Calculations on Ru9WNbTa (space group P3m1) with GGA-PBE (remark: doubtful: it includes the strain energy of another functional's geometry) yield an alloy formation enthalpy from the P-3m1 parent compounds TaNb2Ru9 and TaW2Ru9 of -1.156 meV per atom.